Simulation summary

| compound | case | theory | remark | effective polar optical phonon frequency in the plane normal to c [cm^-1] | effective polar optical phonon frequency parallel to the c axis [cm^-1] |
|---|---|---|---|---|---|
| wurtzite ZnO with Na on 16.7% of the cation sites and In on 16.7% of the cation sites | stress-free, one quasi-random Zn32Na8In8O48 cell | r2SCAN+rVV10 | the gap is narrow, which makes responses unsure | 342 | 326 |